Si, Zn interstitial, electrically neutral, 1x10^20 defects/cc; HSE06 (partly with r2SCAN force constants) + T-matrix and Boltzmann transport (remark: the same calculation in r2SCAN missed its lab check; from a small supercell, whose images affect the defect strongly); drop in κ_lat at T = 300 K 54 %; increase in thermal resistivity at 300 K 6.8 m K/kW
a bilayer of H-WSTe (S-W-Te from the bottom) on MoSe2 in AbA CaC stacking, sites lettered from the bottom, anions in capitals, strained to a common lattice; optB86b-vdW (remark: not checked against measurements); VBM relative to the vacuum level above -3.824 eV; E_CBM − E_vac (top side) -3.223 eV
α-Si3N4 (space group P31c), Br incorporated on the N sublattice, Wyckoff 6c, CN = 3 (Si), d_avg = 1.73 Å; DFT-HSE06 (remark: a charge may not be stable); emission linewidth at 300 K for hole capture by the -1 charge state 0.69 eV
α-Al2O3(0001) (hydroxylated, bridging OH: 15.3 nm⁻²), band of the symmetric Al-O stretch of O bonded to two Al and Hf (mixed with the Hf-O stretch of O bonded to two Al and Hf; skeletal bend at Al bonded to six O; one mode per cell) at the reacting site after the step O-H* + Hf(OMe)4 → O-Hf(OMe)3* + MeOH, cell area 1.4 nm²; r2SCAN+rVV10 (remark: the product may have lower forms; less sure, as it couples to atoms that were held); fraction of the band's vibrational character from the assigned motion 32 %
gaseous Cr(CO)5(py), py: pyridine; PBE0-D3(BJ); electric dipole moment 7.15 D; ε_HOMO -6.24 eV; computed H-L gap 4.25 eV; zero-point energy (ZPE) 353.8 kJ/mol; S°(298 K) 538 J/(mol K); strongest IR band position (harmonic) 2055 cm⁻¹
surface reaction PF3* → PF2* + F* on the Ni-terminated δ-Ni2Si(100) surface (axes b < a < c); r2SCAN+rVV10//rev-vdW-DF2 (remark: not checked against measurements); reaction energy for separately adsorbed reactants and products -0.04 eV
F on O's site in amorphous InGaZnO4, at an O site originally bonded to Ga at 1.83 Å, In at 2.11 Å, In at 2.18 Å, In at 2.27 Å, Fermi level at the conduction band minimum, against ½F2 and ½O2; DD-PBE0 (remark: a learned potential made the glass; not checked against measurements; one site in one model; includes a lasting rearrangement of the glass); energy of formation for charge state -1 0.70 eV
clean (111) surface of platinum, one impact of a neutral 6.8 eV Xe atom, incident angle 45° (0° = normal), undeflected path 1.69 Å from one Pt and 0.41 Å from a second, both in the top layer, sample at 0 K, depths referenced to the topmost host atom, negative outward; r2SCAN molecular dynamics (remark: one trajectory, not a mean); potential energy change ΔV at 379 fs along the trajectory 0.90 eV
gaseous [Zr(NEtMe)4]2; PBE0-D3(BJ); shortest Zr–N bond distance between the central atom and a ligand 2.048 angstrom; r_max(Zr–N), central atom to ligand 2.476 angstrom; partial charge on the central Zr from IAO population analysis 1.38 e; atoms-in-molecules (AIM) charge of the central Zr atom 2.42 e; M···M distance (M = central atom) 3.719 angstrom
α-cristobalite SiO2(101) surface with 4.9 single silanols/nm², etch step (*O)3Si(CH3) + H(g) → (*O)3Si(CH2•) + H2(g) (H• taking H), 1.63 nm² surface cell; transition-state theory on HSE06-D3(BJ)//r2SCAN+rVV10 with a CCSD(T) cluster correction (remark: this method missed its lab check on barriers; semilocal DFT tends to lower or remove radicals' barriers); log10 of the reaction rate per free site in s⁻¹ from the gas phase at 1 Torr and 25 °C -1.6; log10 of the reaction rate per free site in s⁻¹ from the gas phase at 1 Torr and 250 °C 1.4; log10 of the reaction rate per free site in s⁻¹ from the gas phase at 1 Torr and 600 °C 3.0
CH3NC(CH3)NCH* fragmentation step giving CH3CNCH3* + HCN* on an Ru(10-11) slab; RPBE//rev-vdW-DF2 (remark: not checked against measurements); reaction energy for separately adsorbed reactants and products -0.24 eV
amorphous Ga-Zn oxide (Ga:Zn = 1:1), Ga atom (neighbours O at 1.82, 1.85, 1.86 and 1.93 Å; nearest metal Ga at 2.83 Å; 4.56 Å from the defect) at an O vacancy (charge +1; the missing O was bonded to 2 Ga and 1 Zn; nearest metals Ga at 1.8 Å, Zn at 2.1 Å, Ga at 2.6 Å, Zn at 3.2 Å and Ga at 3.5 Å); DFT-r2SCAN (remark: a learned potential made the glass; this form is never the stable one in HSE06); s-orbital spin population in the atom's PAW sphere 0.005 electrons; p-orbital spin population in the atom's PAW sphere 0.005 electrons; d-orbital spin population in the atom's PAW sphere 0.001 electrons